Formula, Space group, System, Method, Mean nearest-neighbour (NN) spacing [Å], Separation of the film's two opposite outermost atomic planes [Å], Smallest interatomic separation [Å]
CsTaSBr4, "C2, monoclinic", "(100) slab, thickness t = 5.6 Å", DFT (PBEsol), 2.591, 3.531, 2.174